Crystal  Symmetry  Case  Functional  Lattice thermal conductivity along the a axis within a single 100 nm grain [W m⁻¹ K⁻¹]  Lattice thermal conductivity κ<sub>L</sub> of an individual 100 nm crystallite along the b axis [W m⁻¹ K⁻¹]  Intragrain lattice thermal conductivity along c for a grain size of 100 nm [W m⁻¹ K⁻¹]
orthorhombic LaOS  Cmce, no. 64  600 K  r2SCAN  1.2  2.9  2.8